Simulation summary

DFT-r2SCAN gives Si segregated at the Σ5 (310)[001] symmetric tilt grain boundary in fcc Cu (one Cu atom replaced by solute per 0.81 nm² of GB, 2.1 Å from the boundary plane) (remark: this method missed its lab check) an energy of the segregated solute minus that of the solute on a substitutional site in bulk Cu of -0.04 eV.